Simulation summary

1. hexagonal close-packed Os: r²SCAN (remark: not checked against measurements) fraction of the Fermi surface area on open sheets 45 %, fraction of the total Fermi surface area in closed electron pockets 51 %, S_h,closed/S_FS (area ratio, closed hole pockets to total Fermi surface) 4 %
2. Ga1 In1 O4 Zn1 [#10], Oᵢ-Al_Ga, with its cations ordered, in its lowest form at each charge: DD-r2SCAN (remark: the supercell may bias an open shell's anisotropy; not checked against measurements) minimum principal component of the elastic dipole tensor, charge state +1, Fermi level at the valence band maximum (positive for expansion) 3.4 eV, intermediate principal double-force moment of the defect (elastic dipole, positive = expansive), charge +1, Fermi level at the top of the valence band 6.2 eV, largest principal elastic dipole component, q = +1, Fermi level referenced to and set at the VBM (positive sign for lattice dilation) 20.1 eV
3. ferroelectric orthorhombic HfO₂, point defect V_Hf, net spin 0 μB at charge 0 and 1 μB at charge -1: r²SCAN (remark: the same atoms are lower as another defect; a lower electronic state was found; one vibration describes it poorly; such values missed their lab check) Huang-Rhys parameter for charge state 0, from the relaxed geometry of charge state -1 19, ħω_eff, charge state q = 0, along the 0/-1 configuration coordinate 70 meV, Huang-Rhys parameter for charge state -1, from the relaxed geometry of charge state 0 120, ħω_eff, charge state q = -1, along the 0/-1 configuration coordinate 31 meV
4. single Ta vacancy on Si-terminated Ta₂Si(211) (CuAl₂ type), top atoms shifted to the lowest form found in the cut's own cell: RPBE (remark: not checked against measurements; a lower form of the defect may exist; uses lower magnetic states in which it wasn't relaxed; this form of the face wouldn't be stable in equilibrium) effective formation energy (stoichiometric bulk reference, 300 °C) 1.26 eV
5. fcc Ir(111)/Ta-terminated NaCl-type TaN(111) (7 atomic layers)/fcc Ir(111) stack, listed from the bottom up, matched at 4:3:4 surface cells, strained by up to 0.7%, each crystal's close-packed rows turned from the last one's by 30° then 30°, the two leads twinned: PBEsol + Landauer transport (remark: the same calculation in r2SCAN missed its lab check on sharp joins of pure metals; an idealized interface) resistance-area product 1.18 fΩ m², average reflection probability R 69.2 %, areal Landauer conductance 0.5860 ×10¹⁵ S/m²
6. gas-phase ion-pair formation e⁻ + SiMe(OMe)2 → SiMe(OMe)⁺ + OCH3⁻ + e⁻: PBE0-D3(BJ)//ωB97X-D3(BJ) (remark: not checked against measurements) thermodynamic threshold (T = 0 K) 9.69 eV
7. added In atom in a-SiN:H (H content 20 at.%), charge +1, mean over cells: r²SCAN (remark: not checked against measurements; the glass is a bond-switching model; the guest binds to a flaw of the glass in some cells) migration barrier over 10 Å from the lowest-energy site 2.40 eV
8. gaseous AlO(OH), name: hydroxooxoaluminium: ωB97X-D3(BJ) zero-point vibrational energy 0.427 eV
9. Si(001)-(2×1) with SB steps lacking rebonded edge atoms and H passivation away from the reaction site, reaction AsH3(g) → AsH2* + H* (dissociative adsorption) at two neighbouring atoms of a step's edge (bare Si and bare Si), 4.73 nm² cell: transition-state theory on RPBE//r2SCAN+rVV10 (remark: r2SCAN+rVV10 missed its lab check on barriers; a spin crossing wasn't calculated) log10 of the reaction rate per free site in s⁻¹ from the gas at 1 Torr and 800 °C 1.8, log10 of the reaction rate per free site in s⁻¹ from the gas at 1 Torr and 1000 °C 1.9
10. non-crystalline In-Zn oxide of metal composition In:Zn = 2:1, H atom (of a hydroxyl; nearest O at 1.011 and 1.54 Å; its O has Zn at 2.00 Å (which has 4 O), In at 2.18 Å (6 O), In at 2.26 Å (6 O)) at interstitial H (charge +1; as a hydroxyl; nearest metals Zn at 2.3 Å, In at 2.6 Å, In at 2.7 Å, In at 2.8 Å and In at 2.8 Å): LAK on r2SCAN geometries (remark: such values missed their lab check, which had only other elements; a learned potential made the glass) ²H quadrupolar coupling constant (C_Q) 0.162 MHz, η_Q 0.09
11. reaction MoH2(EtCp)2(g) + 2 (CH3)2NNH2(g) → Mo(s) + 2 CH3NCH2(g) + 6 C2H4(g) + 2 HCN(g): ωB97M(2) with measured sublimation enthalpies (remark: the same calculation in ωB97M-V missed its lab check) ΔH_r at 298 K 4.99 eV
12. the aqueous equilibrium [Mn(NH3)3(H2O)3]²⁺ ⇌ [Mn(NH3)3(OH)(H2O)]⁺ + H2O + H⁺: PBE0-D3(BJ)/SMD//B3LYP-D4 with 12 explicit outer waters (remark: the same calculation in ωB97M-V/SMD missed its lab check; the method's mean absolute error on like measurements is 2.2 log units) acidity constant pK_a at 25 °C 7.4
13. intermediate of the gas-phase reaction Hf(CH3O)3Cp + Si(NH2)4 → Hf(CH3O)3(NH2) + Si(NH2)3(cyclo[CHCHCHCHCH]), singlet, with both the old and the new bonds; second reactant: a molecular model of an amino group; surface modeled: silicon nitride: ωB97X-D3(BJ) S − ΣS(free reactants) at 298 K, 1 bar -210.2 J/(mol K), additional inter-reactant Hf–N bond distance 2.33 angstrom, MBO of the extra Hf–N bond between the two reactants 0.46, q_Hirshfeld (first reactant fragment) -0.01 e
14. amorphous Al₂O₃ with 7.2 OH/nm², reaction O-H* + GaMe3 → O-GaMe2* + CH4 (GaMe3 = trimethylgallium) at a full inhibitor layer of (dimethylamino)trimethylsilane (bound by SiMe3(NMe2) + H* → SiC3H9* + C2H7N; 2.7 per nm²), 1.11 nm² cell, gas at 10 Pa: transition-state theory on HSE06-D3(BJ)//r2SCAN+rVV10 (remark: not checked against measurements; one patch of a glass that a learned potential made; the slab has a lower form; with estimated vibrations) activation energy of the reaction from the adsorbed state, from the local Arrhenius slope at 250 °C 0.96 eV, decadic logarithm of the rate coefficient in s⁻¹ for reaction out of the adsorbed state at 250 °C 0.7, log10 of the reverse rate constant in s⁻¹ at 250 °C -6.5, Arrhenius activation energy for desorption of the gaseous product at 250 °C 0.05 eV, log10 of the desorption rate constant of the gaseous product in s⁻¹ at 250 °C 12.0, base-10 logarithm of the reactive sticking coefficient, 250 °C -10.0
15. single O atom inserted into amorphous Ru₃₇Ta₃₇N₂₆, in one cell, at the most stable site, with nearby atoms Ru 2.04, Ta 2.05, Ta 2.11, Ta 2.12 Å away, without zero-point energy: RPBE on rescaled r2SCAN geometries (remark: not checked against measurements; a learned potential made the glass) ΔE_sol per atom from triplet O₂(g) at the lowest-energy site -2.68 eV
16. hydrogenated amorphous silicon, with 10% H (modelled as H12Si108), one CH4 molecule, at one cell's bottleneck, in a ring of 16 Si atoms, centred 1.46 Å from the nearest atom of the undisturbed glass, closest contact H to H 1.82 Å: r2SCAN+rVV10 (remark: not checked against measurements; a learned potential made the glass) gas permeation barrier, taken as the maximum insertion energy along the easiest path through the glass with respect to the free gas 2.15 eV, percolation barrier for diffusion through the glass, measured from the deepest site 1.92 eV, ZPE correction to the activation energy of permeation 0.12 eV
17. Cl⁺ fragment ion production via e⁻ + BHCl → BH + Cl⁺ + 2e⁻ in the gas phase: r2SCAN-D4//ωB97X-D3(BJ) (remark: not checked against measurements) thermodynamic threshold (T = 0 K) 18.00 eV
18. the reaction Cl2* → 2 Cl* on Si-terminated IrSi(011) (axes b < a < c): harmonic transition-state theory on optB88-vdW//rev-vdW-DF2 (remark: the same calculation in rev-vdW-DF2 missed its lab check on barriers; no saddle, as the path falls straight to the products; a reactant or product has no intact minimum) log10 of the reverse rate constant in s⁻¹ at 300 °C, per site at unit coverages -15.8
19. dissociative electron capture by SnO to give Sn + O⁻ in the gas phase: CCSD(T)//ωB97X-D3(BJ) (remark: not checked against measurements; an atom's spin-orbit lowering may be too small) thermodynamic threshold (T = 0 K) 4.09 eV
20. Rh1 Si1 [#62], freestanding [010]-oriented nanowire, 1.06 nm in diameter,, 20 atoms per repeat, as Rh10Si10: r²SCAN (remark: this method missed its lab check on elements' work functions; partly reconstructed from the ideal cut) work function Φ 4.47 eV
21. one NH3 molecule on free-standing monolayer h-BN with a triangular nine-atom hole (six B and three N) whose 9 rim atoms each carry one H, at the transition state for passing through: r2SCAN+rVV10 computed E_LUMO − E_HOMO at Γ (96 sheet atoms per periodic cell) 4.69 eV
22. clean germanium (111) surface with a 2×2 array of adatoms, reaction B2H6(g) → BH3* + BH3(g) (dissociative adsorption; one BH3 stays on the Ge rest atom) at an adatom and the nearest rest atom (bare Ge and bare Ge), 1.66 nm² cell: RPBE//r2SCAN+rVV10 (remark: r2SCAN+rVV10 missed its lab check on barriers; the products lie above the transition state; the saddle covers only part of the step) activation barrier relative to the adsorbed state 0.34 eV, energy of the transition state above the separated reactants 0.50 eV, ΔE‡_overall, largest rise from any state to a subsequent one, desorption step included 1.08 eV
23. the gas-phase dissociation As(iPr)Cl2⁺ → As(iPr)Cl + Cl⁺: ωB97M-V//ωB97X-D3(BJ) (remark: not checked against measurements) dissociation energy D_0 7.29 eV
24. the gas-phase dissociative ionization e⁻ + YCl2(NCO) → YCl(NCO)⁺ + Cl + 2 e⁻: PBE0-D3(BJ)//ωB97X-D3(BJ) (remark: not checked against measurements) thermodynamic threshold (T = 0 K) 11.68 eV
25. gas-phase reaction BF3(NH2Me) → BF3 + MeNH2: a collision-limit estimate on PBE0-D3(BJ) (remark: not checked against measurements) upper bound on log10(k∞/s⁻¹) at 200 °C 6.3, upper bound on log10(k∞/s⁻¹) at 300 °C 8.4, upper bound on log10(k∞/s⁻¹) at 400 °C 9.8
26. reaction Cu(hfac)* → Cu* + hfac* on Cu(111), hfac: hexafluoroacetylacetonate: optB88-vdW//rev-vdW-DF2 (remark: this method puts whole depositions too far uphill) ΔE_rxn (species adsorbed separately) 0.59 eV
27. CoSi₂(111) without adsorbates, its outer trilayer consisting of one Co plane between two Si planes, F atom (bonded to Si of the surface; one of 3 alike) of reacted SF4 (split into FS (on Co and Si) and 3 × F (on Si)), coverage 0.91 per nm²: RPBE ΔSCF on r2SCAN+rVV10 geometries (remark: its lab check passed, but had no case like this; other products may be lower) F 1s core-electron binding energy (CEBE) from E_F on a scale anchored to one measured line 684.81 eV
28. breaking of the germanium–germanium bond in Ge(GeH₃)(SiH₃)(OH)-GeH₃ (a molecular model of SiGe) by the OH⁻ ion in water, 3 further explicit waters, etchant at 1 mol/L, associative path: LC-ωPBE-D3(BJ)/SMD//B3LYP-D4 (remark: this method missed its lab check; the change with temperature is unreliable; ωB97M-V's barriers for Ge and SiGe are far above those from measured etch rates) lg(k/s⁻¹) per bond from Eyring theory at 80 °C and c(etchant) = 1 mol/L -2.3
29. NiSi(010) surface without adsorbates (Pnma indexing, shortest axis b), etch step ClF3(g) → Cl (on 1 Si) + 2 F (each on 1 Si) + F (on 2 Ni) (ClF3 breaking its Cl-F bond), 1.13 nm² cell: rev-vdW-DF2//r2SCAN+rVV10 (remark: not checked against measurements; the surface is metastable, as it has a lower form) E(product) − E(separated reactants) -11.04 eV
30. (100) 180° domain wall in orthorhombic Pca21 ZrO₂, with the tetragonal pattern kept and the polar layers in register, at +2% biaxial strain across the polar axis: r2SCAN+rVV10 (remark: not checked against measurements) σ_DW 166.1 mJ/m², barrier to translate the whole wall by one step with each O remaining in its original cation tetrahedron 74.2 mJ/m², cross-wall polarization change (O staying in its cation tetrahedron) 91.0 μC/cm2, dilatation normal to the domain wall 6 pm
31. scandium-doped wurtzite GaN (41.7% of cation sites) with dopants only in alternate basal planes, stress-free, Ga28Sc20N48 cell: r2SCAN+rVV10 (remark: not checked against measurements) kt² 7.6 %
32. CH₃CH₂CH₂CH₃ adsorbed on the Al-terminated θ-CuAl₂(001) surface: rev-vdW-DF2 longest C–C bond in the adsorbed species 1.53 angstrom